## AlGeTe in R-3m
r2SCAN+rVV10 results
net magnetic moment μ: 0.00 Bohr magnetons per atom

## Li2ScGa in F-43m
DFT-r2SCAN results
net magnetic moment μ: 0.00 Bohr magnetons per atom

## AlSnTaO6 in P2
r2SCAN+rVV10 results
net magnetic moment μ: 0.00 Bohr magnetons per atom

## CaCo3C in Pm-3m
DFT-r2SCAN results
net magnetic moment μ: 0.00 Bohr magnetons per atom

## MgAlAsTe in P3m1
r2SCAN+rVV10 results
net magnetic moment μ: 0.00 Bohr magnetons per atom

## AuAlWO6 in Pmma
DFT-r2SCAN results
net magnetic moment μ: 0.00 Bohr magnetons per atom

## SbC2N2F5 in Cmcm
HSE06+D3 results
net magnetic moment μ: 0.00 Bohr magnetons per atom

## W4Si3 in P4/nmm
DFT-r2SCAN results
net magnetic moment μ: 0.00 Bohr magnetons per atom

## SrNb2O5 in P21
DFT-r2SCAN results
net magnetic moment μ: 0.00 Bohr magnetons per atom

## Mn4C3N in P-6m2
DFT-r2SCAN results
net magnetic moment μ: 0.00 Bohr magnetons per atom

## Mg2V3S5 in P-3m1
DFT-r2SCAN results
net magnetic moment μ: 0.00 Bohr magnetons per atom

## In5Al7O18 in Cm
DFT-HSE06 results
net magnetic moment μ: 0.00 Bohr magnetons per atom